We ran r²SCAN+rVV10 on an adsorbed Ni3 cluster on the basal plane of monolayer 1T-PtSe2 (most stable three-dimensional or standing geometry) and found that its smallest Ni-Ni separation within the cluster is 2.23 Å, its nearest-neighbour distance to surface Se is 2.27 Å, its Bader charge transfer from the cluster to the support (positive when the cluster loses electrons) is 0.57 e, its total Hirshfeld spin moment of the cluster is 2.3 Bohr magnetons and its E_adh (vs. isolated cluster at its as-adsorbed geometry, positive if bound) is 3.80 eV.